## amorphous-phase MgSiO3, reaction Mg-O + HF → Mg-F + H-O of one molecule with one Mg-O bond, at one 3.05 Å bond picked as typical, with the attacked Mg bonded to 5 O, and the leaving O to 2 Si at angles of 77° and 149° to the bond, at the transition state
r²SCAN+rVV10 results
remark: a learned potential made the glass; other bonds change too; the attacked bond doesn't fully break
partial charge of the attacked magnesium from Bader analysis: 1.71 e
AIM charge on the departing oxygen atom: -1.54 e
QTAIM charge of the molecule's F atom: -0.87 e
Bader charge q(H) of the transferred atom: 0.70 e

## amorphous CaMgSi2O6, reaction Mg-O + H2O → Mg-OH + H-O of one molecule with one Mg-O bond, at one 2.02 Å bond picked for a low transition state and for a low product, with the attacked Mg bonded to 5 O, and the leaving O to 1 Si, 1 Mg and 1 Ca at angles of 88° and 118° to the bond, before the molecule comes
r²SCAN+rVV10 results
remark: a learned potential made the glass
partial charge of the attacked magnesium from Bader analysis: 1.68 e
AIM charge on the departing oxygen atom: -1.63 e